First-principles data

CsLi2BiBr6 (R-3), (11-20) surface plane, d_slab = 3.5 Å
functional: HISS
calculated energy band gap: 2.25 eV

Pb2TiNbO6 (Fm-3m), Al substituting for Pb, 1 in 8
functional: r2SCAN
unit-cell edge length a: 7.985 angstrom
doped-site bond distance d_avg, averaged over the 12 nearest neighbours: 2.864 angstrom
volume change per atom: -0.447 %

Ba2AuN (R-3m), (11-20) surface plane, d_slab = 18.0 Å
functional: HSE06
ionization potential (IP): 2.95 eV

WReS2Te2 (Cm)
functional: HSE06+D3(BJ)
ΔH_f: -0.43 eV per atom

HfS3 (P21/m)
functional: DD-RSH-CAM
calculated widest DOS gap near the Fermi level E_F: 2.262 eV
calculated energy separation between the highest filled and lowest empty states: 2.262 eV
lab value: optical gap 2.8 eV (ZrSe3 type, optical absorption)

MgZnSn2As4 (I-4), In_Mg, 1 out of 5
functional: r2SCAN
unit-cell edge length a: 5.984 angstrom
c: 11.95 angstrom
doped-site bond distance d_avg, averaged over the 4 nearest neighbours: 2.652 angstrom
volume change per atom: 1.105 %

In3Ga3P5As (P3m1), neutral P vacancy (site 4 of 5), 36-atom cell, from the pure elements
functional: PET-OMat-S (machine-learned potential)
ΔE_f: 2.00 eV

CaTa4O11 (P6322), Zr substituting for Ta (site 2 of 2), 1 in 8
functional: r2SCAN+D3(BJ)-ATM
net spin magnetic moment per cell: 1 μ_B
highest spin moment of any atom: 0.408 μ_B

Mg5In4Ga (P4/mmm), neutral Va_In (site 2 of 2), calculated in a cell of 40 atoms
functional: LDA
remark: doubtful
average DOS within approximately ±0.4 eV of the Fermi level: 0.386 states/eV per atom

MgZr3N (Cmcm), Ta_Zr (15-fold site), 1 out of 18
functional: PBEsol
average DOS within approximately ±0.4 eV of the Fermi level: 0.650 states/eV per atom

Cd3S2Te (P63mc), (10-10) surface plane, d_slab = 3.7 Å
functional: PBEsol
electron affinity: 3.74 eV

La2RhCo3As4 (C222), Ga_As (site 1 of 3), 1 out of 12
functional: PBEsol
substitution energy: 0.81 eV

PtPdNi2Si2 (P4mm)
functional: HSE06
volume per atom: 12.5 Å³/atom

YbP (Fm-3m), neutral Yb vacancy, 32-atom cell, Yb-rich
functional: PET-OMat-S (machine-learned potential)
ΔE_f: 6.25 eV

FePd2Zn (P4/mmm)
functional: SevenNet-l3i5 (machine-learned potential)
polycrystalline shear modulus in the Voigt-Reuss-Hill approximation: 31.56 GPa
Hill-averaged Young's modulus: 87.97 GPa
elastic stiffness c11: 182.0 GPa
elastic stiffness c12: 98.42 GPa
elastic stiffness c13: 125.1 GPa
elastic stiffness c33: 184.7 GPa

Sc5GeTe5 (C2/m), (100) surface, 12.1 Å film
functional: LDA
work function φ: 4.24 eV